With LAK on r2SCAN geometries, we obtain for an O atom (bonded to 2 In, 1 Ga and 1 Zn; 3.87 Å from the defect) at interstitial H (charge -1; as a hydroxyl; nearest metals Ga at 2.4 Å, In at 2.6 Å, Ga at 2.7 Å, Zn at 2.8 Å and In at 3.3 Å) in InGaZnO4 in the amorphous phase (remark: such values missed their lab check; a learned potential made the glass; it may ionize in a larger cell; metals trap two of the electrons, and in HSE06 such forms are almost never as stable as charge +1; the sign means little, as η is near 1) a ¹⁷O quadrupole coupling constant (C_Q) of 1.84 MHz.